Simulation summary

HSE06@PBE run on hexagonal AgCl (silver monochloride) [P63mc, no. 186], (10-10) facet, 14.6 Å thin film finished: calculated lowest direct band-gap energy E_dir = 2.765 eV; vs experiment: bulk AgCl (phase not stated): smallest direct gap 5.46 eV (4.2 K, exciton peak plus binding energy, optical absorption)
revPBE+D3(BJ) run on trigonal CdTe (cadmium(II) telluride) [P3m1, no. 156], neutral vacancy on the Cd sublattice, 36-atom supercell finished: maximum site-projected spin moment = 0.000 μ_B
GGA-PBE run on orthorhombic PtPdSi [Amm2, no. 38] finished: volume = 14.7 Å³ per atom
PBE+D3(BJ) run on trigonal In3Ga2AlSb6 [P3m1, no. 156], Mg-for-In substitution (site 3 of 3), 1 in every 9 substituted (remark: doubtful: it includes the strain energy of another functional's geometry) finished: ΔE_sub = 0.07 eV
MACE-MPA-0 (machine-learned potential) run on rhombohedral CoPtSi4 [R-3m, no. 166] (remark: without LO-TO splitting) finished: highest-frequency Γ mode without LO–TO splitting = 357 cm^-1
r2SCAN+rVV10 run on MnFeP2S6 [C2] finished: D(E) averaged from about 0.2 eV below to about 0.2 eV above EF = 0.447 states/eV per atom, spin polarisation near the Fermi level = -71.39 %, maximum site-projected spin moment = 4.312 μ_B
SevenNet-0 (machine-learned potential) run on B33 ZrNi [Cmcm], (001) surface, 6.0 Å film finished: surface formation energy = 1.66 J/m^2
optB88-vdW run on rhombohedral WSTe [R3m, no. 160], two-dimensional (2D) nanosheet, N = 2 layers (remark: doubtful) finished: work function φ = 3.31 eV